Calculated properties

Formula	Case	Method	Smallest distance between an hydrogen atom and any tungsten atom [Å]	Bader partial charge on the H solute [e]	Expansion normal to the boundary relative to the clean boundary [Å]
H at the Σ13 (510)[001] symmetric tilt grain boundary in bcc W	interstitial, 3.91 solute atoms per nm²	DFT (r2SCAN)	1.94	-0.46	0.05